Computed values

Calculations on a w-Al0.67Sc0.33N(0001) capacitor (Al(111) electrodes, shorted, V = 0) (8 cation planes thick, ordered alloy with zigzag chains of the rarer cation, fcc Al strained to fit the film, abrupt single-domain model, with 1/3 N removed and 1/3 O added for each outermost cation at its top interface, polarized toward the top interface, at the interface that the polarization points away from) with r²SCAN+rVV10 (remark: not checked against measurements; an electrode reconstructed) yield a N(film)–Al(electrode) contacts per unit interface area of 10.9 per nm², a length of the shortest contact between nitrogen in the film and aluminum in the electrode of 1.93 Å, an avg. contact length, film N to electrode Al of 1.95 Å, a Sc(film)–Al(electrode) contacts per unit interface area of 14.5 per nm², a length of the shortest contact between scandium in the film and aluminum in the electrode of 2.94 Å and an avg. contact length, film Sc to electrode Al of 3.23 Å.